[r²SCAN, of the electrons alone, at long wavelengths] rock-salt PbTe in Fm-3m: birefringence = 0.000, refractive index = 4.827; vs measured: refractive index = 5.48 (at 18520 nm)
[r²SCAN, of the electrons alone, at long wavelengths] ZnAl3GeN5 in P2221, #17: birefringence = 0.004, refractive index = 2.182
[r²SCAN, of the electrons alone, at long wavelengths] 3C-SiC in F-43m: birefringence = 0.000, refractive index = 2.554; vs measured: refractive index = 2.65 (cubic, at 589 nm); SiC (phase not stated): size of the birefringence = 0.043 (single crystal, at 589 nm)
[HSE06, on the structure from r²SCAN+U, of the electrons alone, at long wavelengths] CoSnTa2O8 in P-421m: birefringence = 0.099, refractive index = 2.132
[r²SCANh, of the electrons alone, at long wavelengths] B-Ta2O5: birefringence = 0.173, refractive index = 2.204; vs measured: Ta2O5 (phase not stated): refractive index = 2.24 (single crystal, at 514.5 nm)
[r²SCAN, of the electrons alone, at long wavelengths] Pb2In2S5 (lead indium sulfide) in C2/m, #12: birefringence = 0.281, refractive index = 2.969
[r²SCAN, of the electrons alone, at long wavelengths] ScGaO3 (scandium gallium oxide) in R3c, #161: birefringence = 0.049, refractive index = 2.067
[r²SCANh, of the electrons alone, at long wavelengths] LaSbS3 in P21/m: birefringence = 0.392, refractive index = 2.772
[r²SCAN, of the electrons alone, at long wavelengths] Ga2MoO6 (gallium molybdenum oxide) in P42/mnm, #136: birefringence = 0.161, refractive index = 2.447
[r²SCAN, of the electrons alone, at long wavelengths] ScAlN2 in Pna21: birefringence = 0.075, refractive index = 2.315
[r²SCAN, of the electrons alone, at long wavelengths] LiCuAl7O14H5 in R3m: birefringence = 0.030, refractive index = 1.812
[r²SCANh, of the electrons alone, at long wavelengths] Li5Nb5WO18 (lithium niobium tungsten oxide) in P3, #143: birefringence = 0.056, refractive index = 2.201
[PBE0, of the electrons alone, at long wavelengths] Ra2LuTaO6 (radium lutetium tantalum oxide) in P-3m1, #164: birefringence = 0.004, refractive index = 2.002
[r²SCANh, of the electrons alone, at long wavelengths] La3SiN4F in Pnma, #62: birefringence = 0.082, refractive index = 2.459
[r²SCAN, of the electrons alone, at long wavelengths] HfTiO4 in I41/amd: birefringence = 0.177, refractive index = 2.152; vs measured: HfTiO4 (orthorhombic, Pbcn): refractive index = 2.08 (film, at 550 nm, as deposited, XPS Hf:Ti 0.48:0.52)
[r²SCANh, of the electrons alone, at long wavelengths] NaTaWO6 (sodium tantalum tungsten oxide) in P3, #143: birefringence = 0.440, refractive index = 1.919